| compound | system | method | remark | energy relative to the average O site (charge +2) [eV] |
|---|---|---|---|---|
| an O vacancy in amorphous InGaZnO4 of low density (5.24 g/cm³) | mean over O sites bonded to 1 Ga + 3 Zn | DFT (r2SCAN) | a learned potential made the glass; not checked against measurements | 0.08 |